DFT results

the C49 ZrSi2(001) / 4 atomic planes of hcp Ru(0001) / C49 ZrSi2(001) junction (listed from the bottom up, matched at 4:17:4 surface cells, strained by up to 2.5%, each crystal's close-packed rows turned from the last one's by 10° then 10°) was studied in r²SCAN + Landauer transport (remark: this method missed its lab check on sharp joins of pure metals; an idealized interface; may not be converged), where its resistance–area product (RA) equals 5.50 fΩ m², its mean electron reflection probability equals 66.9 % and its specific Landauer conductance (per unit area) equals 0.1217 ×10¹⁵ S/m².

Ta [Im-3m] (in tension along [111], other stresses relaxed) was studied in r²SCAN (remark: the structure may change to another form before the highest stress; past the first instability in r2SCAN), where its ΔV/V_0 at 37.5% tensile strain equals 14.6 %, its ΔV/V_0 at 40% tensile strain equals 15.5 % and its ΔV/V_0 at 42.5% tensile strain equals 15.8 %.

Within r²SCAN molecular dynamics, one impact of a neutral 75 eV Ar atom on clean (100) surface of silicon with buckled dimers in a p(2×2) arrangement (incident perpendicular to a 0 K slab, targeted 0.1 Å from the uppermost Si atom, undeflected path passing 0.10 Å from a top Si atom and 1.82 Å from one 1.4 Å below the top, depths positive below and negative above the uppermost host atom) (remark: one trajectory, not a mean) is found to have a kinetic energy of the impinging particle at a simulation time of 0.7 fs of 74.99 eV, a kinetic energy of the impinging particle at a simulation time of 4.1 fs of 74.81 eV, a kinetic energy of the impinging particle at a simulation time of 7.5 fs of 73.90 eV, a kinetic energy of the impinging particle at a simulation time of 11 fs of 70.91 eV, a kinetic energy of the impinging particle at a simulation time of 14.7 fs of 46.03 eV and a kinetic energy of the impinging particle at a simulation time of 16.4 fs of 21.25 eV.

Within ωB97M-V//PBE0-D3(BJ), gaseous W(C2H4)(CO)5 is found to have a ground-state spin multiplicity, M = 2S + 1 of 1.

gaseous W(OH) (name: hydroxotungsten) was studied in ωB97M-V//ωB97X-D3(BJ) (remark: not checked against measurements), where its anion vertical detachment energy equals 1.21 eV.

The reaction BuSH → SBu* + H* (by S-H scission; BuSH = butanethiol) on amorphous TiO2 with 4.1 OH per nm² (1.46 nm² cell) was studied in HSE06-D3(BJ)//r²SCAN+rVV10 (remark: not checked against measurements; one patch of a glass that a learned potential made; the product is barely a minimum), where its reaction energy with the products still adsorbed, referenced to the separated reactants equals -0.89 eV.

Within r²SCAN on HSE06 geometries, the vacancy-Ga pair (VZn–GaZn) in indium gallium zinc oxide [P2/m, no. 10] (Ga and Zn ordered in rows, charge 0, spin 1/2, about Cs symmetry, nucleus: O with 1 Zn at 2.02 Å and 3 In at 2.15 to 2.19 Å, 2.71 Å from the atom with the most spin) (remark: this charge is never the stable one) is found to have a site spin magnetisation (Voronoi-cell integration) of 0.065 electrons.

the reaction HN(CH3)2* → N(CH3)2* + H* on N/Ti-terminated TiN(100) was studied in harmonic transition-state theory on rev-vdW-DF2 (remark: this method missed its lab check on barriers), where its log10 k_f(200 °C) in s⁻¹ equals 2.8, its log10 k_f(300 °C) in s⁻¹ equals 4.5, its log10 k_f(400 °C) in s⁻¹ equals 5.8, its log10 k_b (s⁻¹ per site, unit coverages) at 300 °C equals 8.0 and its base-10 logarithm of the reactive sticking coefficient at 300 °C equals -4.0.

Within HSE06-D3(BJ)//r²SCAN+rVV10, the reaction Cl* + H* → HCl(g) (recombinative desorption) at the two atoms of one dimer (Si-Cl and Si-H) on Si(001)-(2×1):H with one Ge atom immediately below the reaction site, which is itself not part of the H coverage (lateral cell area of 2.36 nm²) (remark: r2SCAN+rVV10 missed its lab check on barriers; no saddle was found) is found to have an activation energy E_a of 3.01 eV.

dissociative electron ionisation of an isolated RuOI₂ molecule into RuOI⁺, atomic iodine and 2 outgoing electrons was studied in r²SCAN-D4//ωB97X-D3(BJ) (remark: not checked against measurements; a ground state's spin is unsure), where its E_th (thermochemical, 0 K) equals 11.45 eV.

rutile TiO2 with 1 Y for Ti and 1 F for O in 8 formula units (lowest arrangement found, stress-free, space group Cm, the ideal rutile cell's axes a ≤ b) was studied in PBEsol on r²SCAN+rVV10 geometries (remark: not checked against measurements), where its ⟨Z*_aa⟩ of Ti equals 5.66 e, its average Born effective charge of Ti along the b axis equals 5.66 e, its average c-axis Born charge of titanium equals 6.66 e, its ⟨Z*_aa⟩ of Y equals 4.29 e, its average Born effective charge of Y along the b axis equals 4.29 e and its average c-axis Born charge of yttrium equals 4.95 e.

The reaction [CHO2]* + MoO2Cl2 → Cl* + [CHO2]MoO2Cl at a full inhibitor layer of HCOOH (bound by HCOOH + OH* → CHO2* + H2O; 4.1 per nm²), less one molecule per cell, on amorphous SiO₂ with 4.1 OH/nm² (A = 1.45 nm², P = 10 Pa) was studied in transition-state theory on r²SCAN+rVV10 (remark: not checked against measurements; one patch of a glass that a learned potential made; the slab has a lower form; with estimated vibrations), where its log10 of the net rate per site in s⁻¹ at 250 °C, for this reaction in the absence of competing ones equals -6.9, its log10 of the net rate per site in s⁻¹ at 400 °C, for this reaction in the absence of competing ones equals -5.6 and its log10 of the net rate per site in s⁻¹ at 550 °C, for this reaction in the absence of competing ones equals -4.7.

Within r²SCAN, Br-doped β-Ga₂O₃ (C2/m, 5.56% of O sites substituted, 3.2×10²¹ cm⁻³) (periodic array of neutral dopants, site beside 3 Ga (1 of them tetrahedral), at the undoped r2SCAN lattice, no spin-orbit coupling) (remark: the same calculation in HSE06 missed its lab check; forms that distort the whole host were lower) is found to have an optical (conductivity) effective mass of electrons in the a direction (undoped host, RBA, same carrier density) of 0.625 m_e, a conductivity effective mass along b for the undoped host with rigid bands filled to the same electron concentration of 0.583 m_e and an optical mass for E ⊥ ab in the rigid-band model of the undoped crystal at matched electron density of 0.574 m_e.

Within B3LYP-D4/C-PCM with no outer waters, Au(C₂H₈NO)(OH)(H₂O)₂³⁺ (aq) (square planar, singlet, ligand bound by 1 amine N, protonated at alcohol O ×2; ligand, in any protonation state: ethanolamine) (remark: a structure keeps a stray imaginary mode) is found to have a r(Au–N_amine) of 2.031 Å, a bond distance between gold and the hydroxyl oxygen of 1.975 Å, a shortest gold–water bond length of 2.050 Å and a length of the longest gold–water bond of 2.060 Å.

the gas-phase dissociative electron attachment e⁻ + P(tBu) → P + tBu⁻ was studied in ωB97M-V//ωB97X-D3(BJ) (remark: not checked against measurements), where its E_th (thermochemical, 0 K) equals 2.57 eV.

Within rev-vdW-DF2//r²SCAN+rVV10, the etch step (*N)SiF3 + H2O(g) + H2O(g) → *NH + H2O(g) + SiF3(OH)(g) (H2O breaking the last Si-N back bond, with a second H2O as the proton's relay; once the site has reacted with 2 HF; the site also has a dative bond) on β-Si3N4(0001) with 6.0 NH2 and 6.0 NH per nm² (1.50 nm² cell) (remark: not checked against measurements; other bonds change too; the by-product is still bonded; the reference surface relaxed to a lower form) is found to have a reaction energy with products still adsorbed, relative to the separated reactants of -1.49 eV and an energy change on desorption of both gaseous products of 1.23 eV.

Within PW6B95-D3(BJ)//ωB97X-D3(BJ), the gas-phase ligand exchange ScCl3 + AlH3 → ScHCl2 + AlH2Cl (remark: not checked against measurements) is found to have an enthalpy change of the reaction at 298 K of 58.6 kJ/mol.

the aqueous cleavage of the In-N bond of In(OH)2(H2O)-NHIn(OH)2(H2O) (a cluster model of InN) by HF (3 further explicit waters, etchant at 1 mol/L, a path on which the metal first binds the new group) was studied in r²SCAN-D4/SMD//B3LYP-D4 (remark: this method missed its lab check; the change with temperature is unreliable; the metal has fewer neighbors than in many solids, so may react far more easily than its film; the metal may hold too few waters; ωB97M-V's barriers on metals are below measured ones; forms with a further bridge, which can be much lower, were left out), where its log₁₀(k_TST/s⁻¹) per bond (80 °C, [etchant] = 1 M) equals 1.9.

an extra Na atom in organosilicate glass (SiCOH) with CH₂ as a quarter of its bridges (q = +1 e, Fermi level in mid-gap, arithmetic mean over the global-minimum sites of the cells) was studied in r²SCAN+rVV10 on r²SCAN geometries (remark: not checked against measurements; the glass is a bond-switching model), where its solution energy with respect to elemental bulk Na equals -1.31 eV and its solution energy relative to a free Na atom equals -2.44 eV.

Within r²SCAN, an O atom (bonded to 3 In and 1 Ga; 3.26 Å from the defect) at interstitial H (charge -1; as a hydroxyl; nearest metals In at 2.6 Å, In at 2.7 Å, In at 3.0 Å, In at 3.0 Å and In at 3.1 Å) in non-crystalline In–Ga–Zn oxide with [In]:[Ga]:[Zn] = 3:1:2 (remark: such values missed their lab check; a learned potential made the glass; the structure isn't a minimum in HSE06; it may ionize in a larger cell; metals trap two of the electrons, and in HSE06 such forms are almost never as stable as charge +1; includes a lasting rearrangement of the glass) is found to have a ¹⁷O QCC (C_Q) of 3.35 MHz and an electric-field-gradient (EFG) asymmetry η of 0.36.

A Cr-on-Si substitution (CrSi) in 4H-carborundum (4H polytype, charge -1, spin 3/2, on the quasi-cubic site of Si, about Cs symmetry, nucleus: Si with 4 C at 1.86 to 1.90 Å, 3.05 Å from the atom with the most spin, mean of 2 alike) was studied in r²SCAN on HSE06 geometries (remark: the isotropic part lacks core polarization), where its isotropic ²⁹Si hyperfine parameter A_iso equals -11.1 MHz and its anisotropic part b of the silicon-29 hyperfine interaction (where A∥ = a + 2b) equals -0.86 MHz.

Al on Hf's site next to interstitial H in monoclinic HfO2 [P21/c] (charge -2, C1 symmetry, local vibrational mode: the 3rd highest of 3) was studied in r²SCAN, where its fractional contribution of the defect's hydrogen atom to the kinetic energy of the mode equals 0.79, its squared amplitude of the normalised mass-weighted eigenvector on one O atom at a distance of 2.12 Å from the defect H equals 0.06 and its squared amplitude of the normalised mass-weighted eigenvector on one O atom at a distance of 2.33 Å from the defect H equals 0.06.

the reaction MoH(CO)2* → Mo(CO)2* + H* on Mo(110) was studied in optB88-vdW//rev-vdW-DF2 (remark: this method puts whole depositions too far uphill), where its ΔE_rxn (species adsorbed separately) equals 0.02 eV.

zirconium(III) nitride [Fm3̄m, no. 225] ((111)[112̄] shear loading, all other σ_ij = 0) was studied in r²SCAN, where its strain normal to the shear plane at 21% shear strain equals 4.1 % and its strain normal to the shear plane at 24.5% shear strain equals 5.4 %.

an Hf adatom on Hf(0001) was studied in r²SCAN+rVV10 (remark: this method missed its lab check on metal adatoms; the slab's magnetism may be an artefact), where its adsorption energy referenced to the isolated gas-phase atom (negative if bound) equals -5.187 eV.

Within ωB97X-D3(BJ), gaseous AlCl2(StBu)⁺ (doublet, cation of: (tert-butanethiolato)dichloroaluminium) is found to have an energy of zero-point vibrations of 3.466 eV.

Within DD-r²SCAN, a Na-on-Ca substitution (NaCa) in fluorite calcium difluoride (global-minimum configuration found for each charge state) (remark: not checked against measurements) is found to have an elastic dipole P at charge -1, Fermi level at the valence band maximum, with P_ij = P δ_ij (positive for expansion of the host) of 2.1 eV.

the 4H polytype of SiC (P6₃mc) with bismuth substituted for 2.78% of its silicon atoms (1.3×10²¹ dopants per cm³) (ordered neutral k-site dopants, 4 C neighbors, undoped-host lattice (r2SCAN), site sym. 3m, w/o SOC) was studied in HSE06 on r²SCAN geometries (remark: not checked against measurements), where its calculated intrinsic band gap of the host material equals 3.137 eV.

Within r²SCAN ΔSCF on r²SCAN+rVV10 geometries, a surface Cu atom (bonded to 9 Cu, and to Cl and Mo of the adsorbate; 0.1 Å above the adsorbate-free surface's top heavy atom; one of 2 alike) beside intact adsorbed MoCl5 on bare Cu(111) slab (at a coverage of 1.14/nm²) (remark: its lab check passed, but had no case like this; may include a change of magnetic state) is found to have a Cu 2p3/2 core-level binding energy (CLBE, Fermi-level reference, aligned to one measured peak) of 932.72 eV, an E_B(Cu 2p3/2) − E_B(substrate Cu 2p3/2) of -0.08 eV and a Cu 2p3/2 final-state shift vs. the substrate line of -0.01 eV.

Within rev-vdW-DF2, CH₃OH* → CH₂OH* + H* on the Si-terminated tetragonal MoSi₂(112) surface is found to have a breaking C-H bond distance at the TS of 1.50 Å, an imaginary frequency of the transition state (magnitude, rigid slab) of 1217 cm-1, a net QTAIM charge on the adsorbate in the transition state of -0.39 e and a ZPE correction to E_a,fwd of -0.19 eV.

The O-O pair (O off-centre on a vacant Ir site) in Ir [Fm-3m] (108-site supercell) was studied in PBEsol on rescaled r²SCAN geometries (remark: the same calculation in r2SCAN missed its lab check on indium's pairs in Cu and Ag; may include binding to the vacancy beside O; the two sharing one site, which wasn't tried, may be lower; the interaction reaches far, so further shells and periodic images may matter), where its binding energy E_b in the most energetically favorable arrangement identified (positive values indicate attraction) equals 0.755 eV.

the gas-phase dissociation NEtMe2⁺ → (CH3)2NCHCH3⁺ + H (parent molecule: ethyldimethylamine) was studied in ωB97M-V//ωB97X-D3(BJ) (remark: not checked against measurements), where its energy of dissociation at 0 K equals 1.34 eV.